Simulation summary

| formula | symmetry | theory | remark | result |
|---|---|---|---|---|
| Ni3Pd13Te2 | C2/m | DFT-r2SCAN | the magnetic order is undecided | net magnetic moment μ 0.3 μB/atom |
| trigonal Se7 Sn1 | P3̄m1, No. 164 | r²SCAN+rVV10 | - | volume 25 Å^3/atom |
| tetragonal Al6 Cu1 Fe3(001) surface | P4/mmm, No. 123 | DFT-r2SCAN | - | E_surf 1.4 J/m² |
| orthorhombic Li1 N2 O1 Y1 Zr1 | Imm2, No. 44 | r²SCAN+rVV10 | - | volume 13 Å^3/atom |
| orthorhombic Ir3 O8 W1 | Immm, No. 71 | DFT-r2SCAN | the magnetic order is undecided | largest local moment 0.30 Bohr magnetons; saturation magnetisation μ_0M_s 0.11 T; unsigned degree of spin polarisation at EF 58 %; energy of the lowest non-ferromagnetic order relative to the ferromagnetic state 1.1 meV per magnetic atom |
| monoclinic Ge1 Mo2 N4 | Pc, No. 7 | DFT-r2SCAN | - | largest local moment 0.92 Bohr magnetons; saturation magnetisation μ_0M_s 0.00 T; unsigned degree of spin polarisation at EF 0.00 %; energy of the lowest non-ferromagnetic order relative to the ferromagnetic state -175 meV per magnetic atom |
| monoclinic As2 Ba2 Ni1 | P2₁/c, No. 14 | DFT-r2SCAN | - | net magnetic moment μ 0.0 μB/atom |
| orthorhombic B3 Co3 Cr1 Mn2(311) surface | Pmma, No. 51 | DFT-r2SCAN | - | work function φ 4.8 eV |